DFT results

formula & symmetry & system & theory & computed band gap [eV] & measured \\
\hline
H2F5Cl & Cm & - & HSE & 4.95 & - \\
CuRhLi2 & P-6m2 & - & r²SCAN & 0.00 & - \\
Bi3LaO4S2 & P2_1 & - & r²SCAN & 2.34 & - \\
Al2Cd2La & I4/mmm & - & GGA-PBEsol & 0.00 & - \\
Ca(SCN)2 & Pm & start: r²SCAN & GW (G0W0 from r2SCAN) & 5.84 & - \\
Mg2Li2S3 & P6_3/mmc & - & r²SCAN & 4.12 & - \\
Al2Ir3Mg & Cmmm & - & r²SCAN & 0.00 & - \\
P2O3S2 & Pnn2 & - & HSE & 5.72 & - \\
GaSe & P3m1 & - & HSE & 1.79 & GaSe (ε): band gap = 2.0 eV (298 K, direct) \\
AuCuH2S2 & Cmme & - & HSE & 2.24 & - \\
chalcopyrite GaLiTe2 & - & - & an optimally tuned hybrid with spin-orbit coupling & 2.70 & band gap = 2.31 eV (chalcopyrite) \\
GaO & Imm2 & - & HSE & 2.95 & - \\